Task: estimate the HSE06+D3(BJ) result for an O vacancy with added 2 H near the interface of amorphous Al2O3 on SnO(001) (2.7 Å into the SnO from interface 1) (remark: one site in one model; one charge is only metastable; the passivant doesn't stay bonded at the defect; includes a wider rearrangement of the stack; this method missed its lab check).
Answer: thermodynamic charge transition level ε(+4/+3) referenced to the SnO valence band maximum -0.02 eV, thermodynamic charge transition level ε(+3/+2) referenced to the SnO valence band maximum 0.28 eV, thermodynamic charge transition level ε(+2/+1) referenced to the SnO valence band maximum 0.84 eV and thermodynamic charge transition level ε(+1/0) referenced to the SnO valence band maximum 1.02 eV